According to r2SCAN+rVV10 with HSE06 band edges, a lead dopant on an antimony site (Pb(Sb)) in stibnite antimony sulfide (Wyckoff position 4c, coordinated by 6 S at an average distance of 2.84 Å) (remark: spin-orbit coupling matters here, and is left out; this method missed its lab check) has an ε(+/-) − Ev of 0.40 eV and an Ec − ε(+/-) of 1.43 eV.

According to binary-encounter-Bethe (BEB) theory on G0W0 levels//ωB97X-D3(BJ), gaseous GaMe3(NHMe2) (name: (dimethylamine)trimethylgallium) (remark: not checked against measurements) has a total electron ionization cross section at 10 eV of 0.319 Å², a total electron ionization cross section at 12 eV of 1.10 Å², a total electron ionization cross section at 15 eV of 3.32 Å², a total electron ionization cross section at 20 eV of 8.27 Å², a total electron ionization cross section at 30 eV of 15.4 Å² and a total electron ionization cross section at 50 eV of 21.0 Å².